First-principles data

Within r²SCAN+rVV10, the reaction Si-N + HBr → Si-Br + H-N of one molecule with one Si-N bond in hydrogenated amorphous silicon carbonitride (SiCN:H) with 39% H (modelled as Si36N22C28H54) (at one 1.76 Å bond picked as typical, with the attacked Si bonded to 1 H, 1 N and 2 C, and the leaving N to 3 Si at angles of 106° and 117° to the bond, before the molecule comes) (remark: the glass is a bond-switching model) is found to have a Bader charge of the attacked Si of 2.83 e and a Bader charge of the leaving N of -2.31 e.